DFT results

According to r2SCAN, a (001) slab of SnMgSr (space group Pnma) (8.7 Å thick layer) has an IP of 2.51 eV.